DFT results

polar orthorhombic (Pca21) ZrO2 with Sr on 6.25% of the cation sites and Nb on 12.5% of the cation sites, stress-free, one quasi-random Zr26Nb4Sr2O64 cell; HSE06 hybrid DFT (remark: not checked against measurements); lattice constant a: 5.295 angstrom; unit-cell edge b: 5.068 angstrom; c lattice parameter: 5.120 angstrom
amorphous ternary oxide containing gallium and zinc in a mole ratio of 1 to 1, O atom (of a hydroxyl; neighbours Ga at 1.83 Å (which has 4 O), Ga at 1.92 Å (5 O); H at 1.013 Å; 1.01 Å from the defect) at interstitial H (charge +1; as a hydroxyl; nearest metals Zn at 2.5 Å, Ga at 2.5 Å, Ga at 2.5 Å, Ga at 2.6 Å and Zn at 2.8 Å), broadening of 1 eV, energy axis shifted so the ZnO peak matches experiment; r2SCAN with a full core hole (remark: not checked against measurements; a learned potential made the glass; includes a lasting rearrangement of the glass); O K-edge absorption intensity at the top of peak 1 of 3 (as a cross section): 0.79 Mb; maximum cross-section σ_max of O K-edge absorption peak 2 of 3: 1.33 Mb; σ_abs at the 3rd of 3 O K-edge peaks: 0.99 Mb
bare Ta(110), surface Ta atom (bonded to 10 Ta, and to W and Cl of the adsorbate; 0.1 Å below the adsorbate-free surface's top heavy atom) beside the adsorbed product of the step WCl4* → WCl3* + Cl* (earlier: WCl5 dissociates at its bond to Cl), coverage 0.81 per nm²; PBEsol ΔSCF on r2SCAN+rVV10 geometries (remark: its lab check passed, but had no case like this; the product may have lower forms); Ta 4f7/2 core-level binding energy relative to EF (calibrated against one experimental peak): 21.73 eV; Ta 4f7/2 binding energy shift relative to the substrate peak: 0.16 eV
amorphous ternary oxide containing gallium and zinc in a mole ratio of 1 to 2, O atom (bonded to 1 Ga and 2 Zn; 3.18 Å from the defect) at interstitial H (charge -1; as H on metal; nearest metals Zn at 1.6 Å, Zn at 2.0 Å, Zn at 2.7 Å, Zn at 2.9 Å and Zn at 3.0 Å); LAK on r2SCAN geometries (remark: such values missed their lab check; a learned potential made the glass; usually not the lowest form at this charge; includes a lasting rearrangement of the glass); C_Q(¹⁷O): 3.85 MHz
AlI3* → AlI2* + I* on Cl-precovered, Al-terminated Al3Ti(110) (10.0 Cl/nm²), 1.4 nm² of surface per periodic cell; harmonic transition-state theory on optB88-vdW//rev-vdW-DF2 (remark: the same calculation in rev-vdW-DF2 missed its lab check on clean surfaces' barriers; the surface itself rearranges; the layer has a lower arrangement that the search missed; may include a further rebuilding of the surface; may be too fast, as any rise to the separated fragments isn't counted); lg(k_fwd/s⁻¹) at 200 °C: -1.7; lg(k_fwd/s⁻¹) at 300 °C: 0.8; lg(k_fwd/s⁻¹) at 400 °C: 2.5
carborundum (P63mc, no. 186), C-site S impurity at the basal 90° Shockley partial dislocation with Si core, 4H polytype, Burgers vector 1/3⟨1-100⟩, line along ⟨11-20⟩, glide plane (0001), core structure: glide set, with the single-period reconstruction, one defect per 12.3 Å of line; HSE06 on r2SCAN geometries (remark: not checked against measurements); thermodynamically stable defect charge state at the core, midgap Fermi level: 2 e; most stable charge state in the bulk with the Fermi level at mid-gap: 2 e; (+2/+1) transition level above the bulk valence band maximum for the defect in bulk material: 2.59 eV; (+1/0) transition level above the bulk valence band maximum for the defect in bulk material: 2.80 eV
Al7BN8 (Cm, no. 8), As_{N} center, ordered alloy structure, 2a position with a local environment of 1 B and 3 Al, site–neighbour distances averaging 1.83 Å; r2SCAN meta-GGA (remark: a lower state may be missing); number of singly occupied orbitals in the +6 charge state: 0.0
inward diffusion of B at the Si-terminated PtSi(011) surface, axes b < a < c, 1.3 B atoms/nm², from its most stable site on the surface to that up to 2.37 Å deep; rev-vdW-DF2 + harmonic transition-state theory (remark: not checked against measurements; metastable, as a structure with a displaced host atom lies lower; a lower route may have been missed; a lower minimum on the outer side makes the barrier from there higher; the saddle leads to a state with a displaced host atom); log₁₀(k/s⁻¹) at 200 °C: 0.6; log₁₀(k/s⁻¹) at 300 °C: 2.8; log₁₀(k/s⁻¹) at 400 °C: 4.3
TiN(100) (clean surface), surface Ti atom (bonded to 5 N, and to N of the adsorbate; level with the adsorbate-free surface's top heavy atom) beside intact adsorbed Sn(NMe2)4, adsorbed at an areal density of 0.86/nm²; PBEsol ΔSCF on r2SCAN+rVV10 geometries (remark: its lab check passed, but had no case like this; at best metastable, as a reacted form is lower); Ti 2p3/2 binding energy shift relative to the substrate peak: 0.17 eV
wurtzite aluminium nitride (P63mc, no. 186), Y_{Al}–B_{Al} pair, charge 0, Cs symmetry, local vibrational mode: the highest of 3, mainly a stretch of N-B; r2SCAN meta-GGA; isotopic shift Δν in the harmonic approximation (¹⁰B relative to ¹¹B at the B atom of the defect): 32.3 cm-1; harmonic ¹⁴N → ¹⁵N isotope shift for an N atom 1.47 Å from the defect B atom: -10.2 cm-1
Mo(110) (clean), loss peak (mostly the C-H stretch of CH3 bonded to N; the higher in wavenumber of 2 such) in the infrared difference spectrum (after less before, reacting groups only, field normal to the surface, 20 cm-1 line width) of the step NMe2* → MeN=CH2* + H* (earlier: NMe2 is adsorbed alone), cell covering 1.1 square nanometres; r2SCAN+rVV10 (remark: such values missed their lab check in r2SCAN+rVV10; the product may have lower forms); harmonic vibrational wavenumber ν̃: 2981 cm-1
the reaction CH2C(C)CH2* → CH2CC* + CH2* on Al-terminated NiAl(100); optB88-vdW//rev-vdW-DF2 (remark: not checked against measurements); ΔEr (each adsorbed species calculated separately): 0.09 eV
amorphous InGaZnO4 with a surface OH density of 6.9 nm⁻², band of the Ga-O stretch of OH bonded to Ga and W (mixed with the antisymmetric W-F stretch of F bonded to W; Ga-F stretch of F bonded to Ga and W; one mode per cell) at the reacting site before the step O-H* + O-WF5* → (O)2WF4* + HF (earlier: WF6 binds at O-H and loses F as HF), cell covering 1.2 square nanometres; r2SCAN+rVV10 (remark: not checked against measurements; one small patch, and a learned potential made the glass); IR intensity per cell with the field normal to the surface: 2.1 km/mol
the reaction Ir(CH2CHCHCH2)(Cp)* → Ir(CH2CHCHCH2)* + (Cp)* on Ir(211) precovered with 7.7 NH per nm², 1.82 nm² cell; rev-vdW-DF2 (remark: this method missed its lab check on clean surfaces' barriers); forward activation barrier from the adsorbed reactant: 1.16 eV
bare wurtzite ZnO(10-10), N atom (in C6H18N3Sn; bonded to 2 C and Sn, and to Zn of the surface; one of 2 alike) of the adsorbed product of the step Sn(NMe2)4 → Sn(NMe2)3* + NMe2*, coverage 0.75 per nm²; PBEsol ΔSCF on r2SCAN+rVV10 geometries (remark: its lab check passed, but had no case like this; the product may have lower forms); N 1s BE (vs. E_vac of the adsorbate-free surface, one-point calibration to experiment): 404.13 eV
Mo substituted for Ti at the (131) twin boundary in TiSi2 (C54 structure), areal solute density 2.74 atoms/nm², lattice parameters ordered a < b < c; r2SCAN meta-GGA (remark: the solute's site lies off the boundary plane); smallest distance between an molybdenum atom and any silicon atom: 2.54 angstrom; smallest distance between an molybdenum atom and any titanium atom: 3.17 angstrom; Bader partial charge on the Mo solute: 0.23 e; expansion normal to the boundary relative to the clean boundary: -0.04 angstrom